According to PET-OMat-S (machine-learned potential), Ga3Al2NP4 [R3m] (remark: without LO-TO splitting) has a highest zone-center phonon frequency of 675 cm⁻¹.
According to r²SCAN+rVV10, a B-on-C substitution (B_C) (site 5 of 5) in Sn6C5Ge [P3m1] (1 in 15) has a substitution energy of -1.07 eV.
At the PBEsol level, the (010) surface of Ni2GeSi [P21/m] (3.4 Å film) shows a work function of 4.59 eV.
According to PBE, the (010) α-vanadium pentoxide surface (11.5 Å film) has an electron affinity of 5.40 eV. When V2O5 (Pmmn) is measured, the electron affinity is 6.46 eV.
At the LDA level, a (11-20)-oriented film of InGaN2 (about 8 Å thick (on the ordered crystal's own axes), with Y for the outermost In) shows a calculated smallest direct gap of 1.243 eV.
According to PBE+D3(BJ), Ta2ReMoS8 [Cm] has a formation energy of -1.07 eV per atom.
At the PET-OMat-S (machine-learned potential) level, the (11-20) HfMoN2 surface [P-6m2] (7.4 Å film) shows a surface energy of 1.05 J/m².
According to r2SCAN, CSi3 [P3] (remark: doubtful: it includes the strain energy of another functional's geometry) has a formation energy of 0.17 eV per atom.